DFT results

Q: What does HSEsol give for a (001)-oriented film of Ti₂MoGe₂Si₄ (with a thickness of about 13 Å, orientation given in the ordered crystal's own axes)?
A: The density of states within about 0.2 eV of the Fermi level is 0.499 states/eV per atom.